{"compound": "B diffusion along the Σ17 (530)[001] symmetric tilt grain boundary in bcc Mo", "method": "DFT-PBEsol", "remark": "the same calculation in r2SCAN missed its lab check", "solute segregation energy from the preferred site in bulk molybdenum (negative for binding) [eV]": -3.19}